With r²SCAN, we obtain for an extra Al atom in amorphous W39Si23N38 (relaxed from the largest voids, mean over sites) (remark: not checked against measurements; a learned potential made the glass; the glass settled further at some sites) a solution energy relative to bulk Al of -0.85 eV.
Calculations on an added Ru atom in a-SiN:H (H content 20 at.%) (charge state -1, EF at midgap, averaged over the lowest-energy site of each cell) with HSE06 on r2SCAN geometries (remark: not checked against measurements; the glass is a bond-switching model; the glass settled further in some cells) yield an E_sol vs. isolated Ru atom of -3.12 eV.
Calculations on the hydrogen interstitial (H(i)) in Mo3Al [#223] (minimum-energy configuration, H uptake from H2 gas) with RPBE on rescaled r2SCAN geometries (remark: not checked against measurements) yield an energy of solution ΔE_sol (ZPE not included) of 0.59 eV and a solution energy with zero-point vibrational energy (ZPVE) evaluated at the r2SCAN level of 0.68 eV.
Calculations on a copper atom occupying a titanium lattice site (Cu(Ti)) in titanium diboride [#191] with optB86b-vdW on r2SCAN geometries (remark: not checked against measurements; may not be converged with the cell's size) yield a dissolution energy of Cu with elemental bulk Cu and Ti as reference states of 5.07 eV.
Calculations on the chlorine interstitial (Cl(i)) in ruthenium monoaluminide [#221] (ground-state configuration, Cl adjacent to 2 Al and 4 Ru, Cl2 gas as the Cl reservoir) with RPBE on rescaled r2SCAN geometries (remark: not checked against measurements) yield an energy of solution ΔE_sol (ZPE not included) of 4.94 eV and a solution energy with zero-point vibrational energy (ZPVE) evaluated at the r2SCAN level of 5.00 eV.
With PBE0-D3(BJ) on r2SCAN+rVV10 geometries, we obtain for one HF molecule in amorphous SiO2 (at one cell's lowest site, centred 2.63 Å from the nearest atom of the undisturbed glass, closest contact H to O 1.73 Å) (remark: not checked against measurements; a learned potential made the glass) a binding energy of the dissolved species in the host (free gas as zero, negative if bound) of -0.39 eV.
With DD-PBE0 on r2SCAN geometries, we obtain for interstitial Na in amorphous LaAlO3 (charge state +1, EF at midgap, averaged over the lowest-energy site of each cell) (remark: not checked against measurements; a learned potential made the glass) an E_sol vs. isolated Na atom of -2.15 eV.
With r2SCAN+rVV10, we obtain for one Ne atom in non-crystalline TiO2 (lowest-energy interstitial site of one cell, centre 2.58 Å from the nearest pristine host atom, shortest contact with the host Ne···O 2.65 Å) (remark: not checked against measurements; a learned potential made the glass) a binding energy of the dissolved species in the host (free gas as zero, negative if bound) of -0.05 eV and a zero-point energy correction to the solution energy of 0.02 eV.
Calculations on amorphous BN (sp²-bonded) containing one interstitial Sn atom (charge state +1, EF at midgap, averaged over the lowest-energy site of each cell) with r²SCAN (remark: not checked against measurements; the glass is a bond-switching model; the glass settled further in some cells; charge or spin leaves the guest in some cells) yield a solution energy relative to bulk Sn of 0.92 eV and an E_sol vs. isolated Sn atom of -2.21 eV.
With r2SCAN+rVV10 on r2SCAN geometries, we obtain for interstitial Cu in amorphous Si3N4 (charge state +2, EF at midgap, averaged over the lowest-energy site of each cell) (remark: not checked against measurements; a learned potential made the glass; the guest binds to a flaw of the glass in some cells) a solution energy relative to bulk Cu of 2.85 eV and an E_sol vs. isolated Cu atom of -1.28 eV.
Calculations on one N2 molecule in amorphous SiCN:H with a hydrogen content of 21 at.% (simulation cell Si46N32C26H28) (lowest-energy interstitial site of one cell, centre 1.79 Å from the nearest pristine host atom, shortest contact with the host N···H 2.41 Å) with r2SCAN+rVV10 (remark: not checked against measurements; the glass is a bond-switching model; bonds of the glass change; for the intact gas, which may also react with the glass; counted from a lower form of the glass) yield a binding energy of the dissolved species in the host (free gas as zero, negative if bound) of -0.24 eV and a zero-point energy correction to the solution energy of 0.02 eV.
With r2SCAN+rVV10, we obtain for one H2 molecule in hydrogenated amorphous silicon carbide (a-SiC:H, 42 at.% H, Si40C44H60 cell) (deepest energy well in a single cell, centered 2.37 Å from the closest atom of the undisturbed matrix, with a closest H–H contact of 2.32 Å) (remark: not checked against measurements; the glass is a bond-switching model) a binding energy of the dissolved species in the host (free gas as zero, negative if bound) of -0.11 eV and a zero-point energy correction to the solution energy of 0.06 eV.